1. (101)-oriented rutile MgF₂ surface [P4₂/mnm], 10.3 Å film: GGA-PBEsol (remark: doubtful: it includes the strain energy of another functional's geometry) surface energy 0.78 J/m²
2. (0001)-oriented Ce₂O₃ surface [P-3m1], 5.9 Å film: SevenNet-l3i5 (machine-learned potential) surface energy 0.63 J/m²
3. (100)-oriented Cs₃BrI₂ surface [Cmmm], 6.3 Å film: PBE+D3(BJ) (remark: doubtful: it includes the strain energy of another functional's geometry) surface energy 0.22 J/m²
4. Al5N2P2As [R3m], (11-20) surface, 3.6 Å film: GGA-PBEsol surface energy 0.34 J/m²
5. (110)-oriented LiF surface, 15.6 Å film: r²SCAN surface energy 0.93 J/m²; vs experiment: LiF (Fm-3m): surface energy = 0.34 J/m² (single crystal)
6. (11-20)-oriented CsICl₂ surface [R-3m], 15.0 Å film: MACE-MPA-0 (machine-learned potential) surface energy 0.06 J/m²
7. (100)-oriented BaPtSi₃ surface [I4mm], 6.6 Å film: GGA-PBEsol surface energy 1.00 J/m²
8. (11-20)-oriented SrCuSb surface [P6₃/mmc], 6.7 Å film: GGA-PBEsol surface energy 0.93 J/m²
9. (100)-oriented AgCoGaO₃ surface [Pmn2₁], 4.0 Å film: GGA-PBE surface energy 0.39 J/m²
10. orthorhombic NiGe [Pnma], (001) surface, 8.6 Å film: GGA-PBE (remark: doubtful: it includes the strain energy of another functional's geometry) surface energy 1.38 J/m²
11. (010)-oriented TiSiO₄ surface [Cmmm], 15.9 Å film: rigid-ion Morse (force field) surface energy 1.72 J/m²
12. (110)-oriented zinc-blende MgSe surface, 8.4 Å film: vdW-DF surface energy 0.56 J/m²
13. (010)-oriented SiGe₂N₄ surface [P2₁/m], 4.5 Å film: SevenNet-0 (machine-learned potential) surface energy 2.09 J/m²
14. Co2GeSi [P21], (001) surface, 4.5 Å film: r²SCAN surface energy 1.96 J/m²
15. (11-20)-oriented TaPbSe₂ surface [P-6m2], 5.2 Å film: GGA-PBEsol (remark: doubtful: it includes the strain energy of another functional's geometry) surface energy 0.96 J/m²
16. (100)-oriented InAl₂P₂As surface [Imm2], 8.0 Å film: GGA-PBE (remark: doubtful: it includes the strain energy of another functional's geometry) surface energy 0.70 J/m²